Formula  Space group  System  Theory  Theoretical band gap [eV]
MnMoCo2  P4/mmm  -  PBEsol  0.00
AlVO4  Cmcm  lattice parameters set to ScVO4 values  HISS+SOC  4.96
Cu2AuIn2  P3m1  on the lattice of Ni2AuIn2  HSE06  0.00
KInGe2O6  C2/c  -  DD-r2SCANH  6.01